Computed values

We ran HSE06 (partly with r2SCAN force constants) + T-matrix and Boltzmann transport on a vanadium substitutional on Mg in periclase (magnesia) (1×10^20 uncharged defects per cm³, each with 3 unpaired electrons) (remark: the same calculation in r2SCAN missed its lab check; leaves out scattering by the defect's spin or reorientation) and found that its κL reduction at 300 K is 9.2 % and its thermal resistivity increment ΔW (300 K) is 1.9 m K/kW.

We ran r2SCAN + T-matrix and Boltzmann transport on H on C's site in C in Fd-3m (charge +1, H relaxed off the site, no free-carrier scattering, 1e20 defects/cm³) (remark: this method missed its lab check on dopants that give free carriers) and found that its κL reduction at 300 K is 72 % and its thermal resistivity increment ΔW (300 K) is 1.1 m K/kW.

When an interstitial Na atom (Naᵢ) in 3C-silicon carbide (charge +1, defect conc. 1E20 cm-3, w/o free-carrier scattering) is calculated with r2SCAN + T-matrix and Boltzmann transport (remark: this method missed its lab check on dopants that give free carriers; the defect's scattering is probably a little low; may not be converged in the phonon mesh), the κL reduction at 300 K is 45 % and the thermal resistivity increment ΔW (300 K) is 1.6 m K/kW.

We ran PBEsol (partly with r2SCAN force constants) + T-matrix and Boltzmann transport on an interstitial Al atom (Alᵢ) in bixbyite indium(III) oxide in Ia-3, cubic (charge +3, defect conc. 1E20 cm-3, w/o free-carrier scattering) (remark: the same calculation in r2SCAN missed its lab check on dopants that give free carriers; the defect's scattering is probably a little low) and found that its κL reduction at 300 K is 36 % and its thermal resistivity increment ΔW (300 K) is 43 m K/kW.

When a Sb substitutional on P (SbP) in cubic gallium(III) phosphide (charge q = 0, n_def = 1×10²⁰ cm⁻³) is calculated with HSE06 (partly with r2SCAN force constants) + T-matrix and Boltzmann transport (remark: the same calculation in r2SCAN missed its lab check), the κL reduction at 300 K is 61 % and the thermal resistivity increment ΔW (300 K) is 14 m K/kW.

When a Ta substitutional on Si (TaSi) in beta-silicon nitride (charge state +1, free-carrier scattering neglected, defect concentration 1 × 10²⁰ cm⁻³, directionally averaged) is calculated with HSE06 (partly with r2SCAN force constants) + T-matrix and Boltzmann transport (remark: the same calculation in r2SCAN missed its lab check on dopants that give free carriers; the defect's scattering is probably a little low; this method makes the pure crystal's conductivity far too high; a defect's relative effect may be much too large), the κL reduction at 300 K is 71 %.

When a Sn substitutional on Al (SnAl) in corundum (aluminum oxide) (charge state -1, free-carrier scattering neglected, defect concentration 1 × 10²⁰ cm⁻³, directionally averaged) is calculated with r2SCAN + T-matrix and Boltzmann transport (remark: this method missed its lab check on dopants that give free carriers; the defect's scattering is probably a little low; may not be converged in the phonon mesh), the κL reduction at 300 K is 33 % and the thermal resistivity increment ΔW (300 K) is 12 m K/kW.

When an As substitutional on B (AsB) in zinc-blende boron phosphide in F-43m, cubic (charge q = 0, n_def = 1×10²⁰ cm⁻³) is calculated with PBEsol (partly with r2SCAN force constants) + T-matrix and Boltzmann transport (remark: the same calculation in r2SCAN missed its lab check; rough, as its electronic state depends on the k-points), the κL reduction at 300 K is 72 % and the thermal resistivity increment ΔW (300 K) is 5.2 m K/kW.

We ran r2SCAN + T-matrix and Boltzmann transport on an As substitutional on P (AsP) in ZB indium(III) phosphide (charge q = 0, n_def = 1×10²⁰ cm⁻³) (remark: this method missed its lab check) and found that its κL reduction at 300 K is 34 % and its thermal resistivity increment ΔW (300 K) is 8.1 m K/kW.

When a substitutional Nb impurity (NbSi) in silicon-I (1 × 10^20 defects per cm^3, each with charge -1 and 2 unpaired electrons, no phonon scattering by free carriers) is calculated with PBEsol (partly with r2SCAN force constants) + T-matrix and Boltzmann transport (remark: the same calculation in r2SCAN missed its lab check on dopants that give free carriers; leaves out scattering by the defect's spin or reorientation; from a small supercell, whose images affect the defect strongly), the κL reduction at 300 K is 58 % and the thermal resistivity increment ΔW (300 K) is 10 m K/kW.

When a Ta substitutional on Ga (TaGa) in indium gallium zinc oxide in R3m, rhombohedral (ordered cell, q = +2, no phonon-electron scattering, n_def = 1e20 cm⁻³, isotropic average) is calculated with PBEsol (partly with r2SCAN force constants) + T-matrix and Boltzmann transport (remark: the same calculation in r2SCAN missed its lab check on dopants that give free carriers; the defect's scattering is probably a little low; the real, disordered material conducts heat much less well; probably a little high, from the phonon mesh), the κL reduction at 300 K is 19 % and the thermal resistivity increment ΔW (300 K) is 10 m K/kW.

When an interstitial N atom (Nᵢ) in cubic boron arsenide in F-43m, cubic (charge +1, defect conc. 1E20 cm-3, w/o free-carrier scattering) is calculated with PBEsol (partly with r2SCAN force constants) + T-matrix and Boltzmann transport (remark: the same calculation in r2SCAN missed its lab check on dopants that give free carriers; from a small supercell, whose images affect the defect strongly; rough, as an atom is too loosely held to be harmonic; rough, as its distortion may be an artifact of one k-point), the κL reduction at 300 K is 89 % and the thermal resistivity increment ΔW (300 K) is 6.6 m K/kW.

When a Mo substitutional on B (MoB) in c-boron nitride (1 × 10^20 defects per cm^3, each with charge +1 and 2 unpaired electrons, no phonon scattering by free carriers) is calculated with r2SCAN + T-matrix and Boltzmann transport (remark: this method missed its lab check on dopants that give free carriers; the defect's scattering is probably a little low; leaves out scattering by the defect's spin or reorientation), the κL reduction at 300 K is 62 % and the thermal resistivity increment ΔW (300 K) is 2.0 m K/kW.

When an Y substitutional on Al (YAl) in wurtzite aluminum nitride (charge state 0, defect concentration 1×10²⁰ cm⁻³, orientational average) is calculated with r2SCAN + T-matrix and Boltzmann transport (remark: this method missed its lab check), the κL reduction at 300 K is 61 % and the thermal resistivity increment ΔW (300 K) is 4.6 m K/kW.

When a substitutional As impurity (AsGe) in diamond-cubic germanium in Fd-3m, cubic (charge +1, defect conc. 1E20 cm-3, w/o free-carrier scattering) is calculated with r2SCAN + T-matrix and Boltzmann transport (remark: this method missed its lab check on dopants that give free carriers), the κL reduction at 300 K is 4.2 % and the thermal resistivity increment ΔW (300 K) is 0.72 m K/kW.

When a Sb substitutional on As (SbAs) in zinc-blende indium(III) arsenide in F-43m, cubic (charge q = 0, n_def = 1×10²⁰ cm⁻³) is calculated with HSE06 (partly with r2SCAN force constants) + T-matrix and Boltzmann transport (remark: the same calculation in r2SCAN missed its lab check), the κL reduction at 300 K is 18 % and the thermal resistivity increment ΔW (300 K) is 7.9 m K/kW.

When an interstitial H atom (Hᵢ) in zinc-blende gallium(III) arsenide in F-43m, cubic (charge +1, defect conc. 1E20 cm-3, w/o free-carrier scattering) is calculated with PBEsol (partly with r2SCAN force constants) + T-matrix and Boltzmann transport (remark: the same calculation in r2SCAN missed its lab check on dopants that give free carriers; the defect's scattering is probably a little low; from a small supercell, whose images affect the defect strongly; rough, as an atom is too loosely held to be harmonic), the κL reduction at 300 K is 43 % and the thermal resistivity increment ΔW (300 K) is 21 m K/kW.

When a P substitutional on Ga (PGa) in corundum-type gallium(III) oxide (charge state 0, defect concentration 1×10²⁰ cm⁻³, orientational average) is calculated with PBEsol (partly with r2SCAN force constants) + T-matrix and Boltzmann transport (remark: the same calculation in r2SCAN missed its lab check), the κL reduction at 300 K is 12 % and the thermal resistivity increment ΔW (300 K) is 9.0 m K/kW.

We ran r2SCAN + T-matrix and Boltzmann transport on a Re substitutional on Si (ReSi) in zinc-blende Ge₀.₅Si₀.₅ in F-43m, cubic (ordered structure, -1 charge state, defect concentration 1×10²⁰ cm⁻³, electron-phonon scattering neglected) (remark: this method missed its lab check on dopants that give free carriers; the real, disordered material conducts heat much less well) and found that its κL reduction at 300 K is 70 % and its thermal resistivity increment ΔW (300 K) is 18 m K/kW.

We ran r2SCAN + T-matrix and Boltzmann transport on a Ti substitutional on Ga (TiGa) in wurtzite gallium(III) nitride (charge state +1, free-carrier scattering neglected, defect concentration 1 × 10²⁰ cm⁻³, directionally averaged) (remark: this method missed its lab check on dopants that give free carriers; the defect's scattering is probably a little low) and found that its κL reduction at 300 K is 25 % and its thermal resistivity increment ΔW (300 K) is 1.4 m K/kW.

We ran PBEsol (partly with r2SCAN force constants) + T-matrix and Boltzmann transport on a P substitutional on O (PO) in wurtzite zinc(II) oxide in P6₃mc, hexagonal (neutral spin-1/2 defects at 1×10²⁰ cm⁻³, direction-averaged) (remark: the same calculation in r2SCAN missed its lab check; leaves out scattering by the defect's spin or reorientation; the change in the bonds probably reaches beyond the atoms calculated; sensitive to a small gap between the defect's levels) and found that its κL reduction at 300 K is 40 % and its thermal resistivity increment ΔW (300 K) is 14 m K/kW.

We ran r2SCAN + T-matrix and Boltzmann transport on a Ge substitutional on Al (GeAl) in zinc-blende aluminium phosphide in F-43m, cubic (charge +1, defect conc. 1E20 cm-3, w/o free-carrier scattering) (remark: this method missed its lab check on dopants that give free carriers; the defect's scattering is probably a little low) and found that its κL reduction at 300 K is 39 % and its thermal resistivity increment ΔW (300 K) is 6.1 m K/kW.

We ran PBEsol (partly with r2SCAN force constants) + T-matrix and Boltzmann transport on a Mo substitutional on Sn (MoSn) in rutile stannic oxide (charge state +2, free-carrier scattering neglected, defect concentration 1 × 10²⁰ cm⁻³, directionally averaged) (remark: the same calculation in r2SCAN missed its lab check on dopants that give free carriers; the defect's scattering is probably a little low; the change in the bonds probably reaches beyond the atoms calculated) and found that its κL reduction at 300 K is 29 % and its thermal resistivity increment ΔW (300 K) is 10 m K/kW.

When an In substitutional on Al (InAl) in zinc-blende aluminum arsenide in F-43m, cubic (charge q = 0, n_def = 1×10²⁰ cm⁻³) is calculated with HSE06 (partly with r2SCAN force constants) + T-matrix and Boltzmann transport (remark: the same calculation in r2SCAN missed its lab check), the κL reduction at 300 K is 60 % and the thermal resistivity increment ΔW (300 K) is 15 m K/kW.